{"formula": "InSb", "sg": "P3m1", "case": "Ca substituting for In, 1 in 18", "xc": "HSE06", "theoretical largest Eg near the Fermi energy [eV]": 0.336, "theoretical energy gap between occupied and unoccupied states [eV]": 0.000, "measured": "undoped InSb (ZnS type, F-43m): band gap 0.17 eV (298 K)"}